First-principles data

formula  space group  functional  mean electron mass [electron masses]
LuInSb2O8  Cm  GGA-PBEsol  0.32